DFT results

Crystal & System & Theory & Remark & Segregation energy from a substitutional site in bulk RuAl (negative if bound) [eV] \\
\hline
Ru substituting for Al at the Σ5 (310)[001] symmetric tilt grain boundary in CsCl-type RuAl & substituting for Al 0.9 Å from the boundary plane, one antisite atom per 0.84 nm² & DFT (r2SCAN) & not checked against measurements & -0.01 \\